Computed values

Ba2Cu(AsO4)2 in C2/m, #12 | r2SCAN meta-GGA | elastic modulus c11: 103 GPa | elastic modulus c12: 43.4 GPa | elastic modulus c13: 32.6 GPa | elastic modulus c22: 154 GPa | elastic modulus c23: 25.4 GPa | elastic modulus c33: 84.1 GPa
cobalt selenide (CoSe5) in P2/m, #10 | r2SCAN meta-GGA | elastic modulus c44: 27.6 GPa | elastic modulus c55: 28.7 GPa | elastic modulus c66: 36.3 GPa | elastic modulus c15: 0.7 GPa | elastic modulus c25: 19.8 GPa | elastic modulus c35: 16.4 GPa